First-principles data

AlGaPt2Ti2 in P-6m2
functional: r²SCAN
B_0: 171 GPa

InNi2Tm4Ge4 in C2/m
functional: r²SCAN
B_0: 101 GPa

PdSc6P2Se3 in C2/m
functional: r²SCAN
B_0: 90 GPa

Zn2Rh4NiGe in P4/mmm
functional: r²SCAN
B_0: 214 GPa

In3IrLa3Ge2 in P-62m
functional: r²SCAN
B_0: 79 GPa

SnIr2Y2 in Immm
functional: r²SCAN
B_0: 128 GPa

Ag2NiLa8 in C2/m
functional: r²SCAN
B_0: 36 GPa

BiZrSc in I4/mmm
functional: r²SCAN
B_0: 80 GPa